Computed values

V6AlSn [#200]
functional: LDA
density of states within about 0.4 eV of the Fermi energy: 1.440 states/eV per atom

V6IrGa [#200], neutral vanadium-site vacancy (v(V)), 32-atom simulation cell
functional: PBEsol
density of states within about 0.4 eV of the Fermi energy: 0.982 states/eV per atom

spinel Mg2VO4
functional: LDA
density of states within about 0.4 eV of the Fermi energy: 0.378 states/eV per atom
spin polarization near the Fermi level: 97.44 %
highest spin magnetic moment among all atomic sites: 0.923 μ_B

Ta3WO6 [R3]
functional: PBEsol
remark: doubtful: the cells may differ in a second way, such as a distortion that only some of them made, so their differences needn't come from the stated change
density of states within about 0.4 eV of the Fermi energy: 0.530 states/eV per atom

L12 Ag3In, nickel replacing silver (NiAg), 1 of 24 replaced
functional: PBEsol
remark: doubtful
density of states within about 0.4 eV of the Fermi energy: 0.342 states/eV per atom

IrPt2Zn [#65]
functional: vdW-DF-cx
density of states within about 0.4 eV of the Fermi energy: 0.727 states/eV per atom

ordered Zr0.75Ti0.25N [#12], oxygen replacing nitrogen (ON) (next to 2 Ti and 4 Zr), x_O = 25%
functional: MS1
density of states within about 0.4 eV of the Fermi energy: 0.380 states/eV per atom

titanium trialuminide (TiAl3) [#139], tantalum replacing aluminum (TaAl) (site 5 of 5), x_Ta = 4.17%
functional: HSE06
density of states within about 0.4 eV of the Fermi energy: 0.302 states/eV per atom